First-principles data

Formula	Case	Functional	Remark	E$_{ads}$ (negative for stable adsorption) [eV]
adsorbed HfCl$_{4}$ on CH$_{3}$-terminated amorphous SiO$_{2}$, with 4.1 CH$_{3}$ per nm² bonded to surface Si	adsorbed as the whole molecule, 0.69 per square nanometre	HSE06-D3//r2SCAN+rVV10	not checked against measurements; one small patch, and a learned potential made the glass; at best metastable, as a reacted form is lower in r2SCAN+rVV10	-1.05